Simulation summary

indium gallium aluminum phosphide In4GaAlP6 (Cm), +3% [100] uniaxial strain by hybrid DFT (HSE06) -> calculated bandgap energy 1.80 eV
Al5AsP4 (Imm2), -2% [100] uniaxial strain by DFT-PBEsol -> average electron effective mass 0.32 m_e